Calculated properties

- wurtzite GaN [P63mc], Ca on Ga's site next to Fe on Ga's site, charge +1, spin 5/2, about Cs symmetry, nucleus: Ga with 4 N at 1.92 to 1.97 Å, 6.24 Å from the atom with the most spin, mean of 2 alike: HSE06 (remark: the ground state is unsure; the isotropic part lacks core polarization) smallest-magnitude principal value of the ⁶⁹Ga hyperfine tensor -18.3 MHz, middle principal value of A(⁶⁹Ga) by magnitude -19.1 MHz, largest-magnitude principal value of the ⁶⁹Ga hyperfine tensor -19.5 MHz
- gallium(III) arsenide, complex of a gallium monovacancy and a selenium dopant on an arsenic site (V$_\text{Ga}$–Se$_\text{As}$), charge 0, spin 1, about Cs symmetry, nucleus: Ga with 4 As at 2.44 to 2.47 Å, 2.44 Å from the atom with the most spin, mean of 2 alike: HSE06 (remark: the ground state is unsure; the isotropic part lacks core polarization) smallest-magnitude principal value of the ⁶⁹Ga hyperfine tensor -22.1 MHz, middle principal value of A(⁶⁹Ga) by magnitude -27.4 MHz, largest-magnitude principal value of the ⁶⁹Ga hyperfine tensor -29.0 MHz
- beta-Ga2O3 [C2/m], Be on Ga's site next to Ti on Ga's site, charge +1, spin 1/2, on the Ga site with 4 O at a mean 1.84 Å and the Ga site with 6 O at a mean 2.00 Å, about Cs symmetry, nucleus: Ga with 6 O at 1.94 to 2.10 Å, 4.18 Å from the atom with the most spin, mean of 2 alike: HSE06 (remark: the isotropic part lacks core polarization) smallest-magnitude principal value of the ⁶⁹Ga hyperfine tensor -2.89 MHz, middle principal value of A(⁶⁹Ga) by magnitude -3.48 MHz, largest-magnitude principal value of the ⁶⁹Ga hyperfine tensor -3.63 MHz
- theta-aluminum oxide [C2/m], complex of an aluminum monovacancy and a gallium dopant on an aluminum site (V$_\text{Al}$–Ga$_\text{Al}$), charge -2, spin 1/2, on the Al site with 4 O at a mean 1.77 Å and the Al site with 4 O at a mean 1.77 Å, about C1 symmetry, nucleus: Ga with 4 O at 1.82 to 1.88 Å, part of the defect, 6.04 Å from the atom with the most spin: HSE06 (remark: the isotropic part lacks core polarization) smallest-magnitude principal value of the ⁶⁹Ga hyperfine tensor -0.08 MHz, middle principal value of A(⁶⁹Ga) by magnitude -0.09 MHz, largest-magnitude principal value of the ⁶⁹Ga hyperfine tensor 0.13 MHz